Task: estimate the hybrid DFT (HSE06) result for the (010) surface of TaWMo2 (Immm) (9.0 Å film) (remark: doubtful: it includes the strain energy of another functional's geometry).
Answer: E_surf 3.3 J/m²

Q: What does r²SCAN+D3(BJ)-ATM give for Ag₂SnSe₃ (Cmc2₁) (remark: doubtful: the gap is so narrow that the bands may be inverted)?
A: The average electron effective mass is 0.04 mₑ.

Task: estimate the DFT-PBEsol result for the (0001) surface of Sc6Sn2O (P-3m1) (20.4 Å film).
Answer: E_surf 1.4 J/m²

Task: estimate the DFT-PBEsol result for PbRuTeO₆(112̄0) (P312) (5.3 Å film).
Answer: CBM depth below vacuum 5.2 eV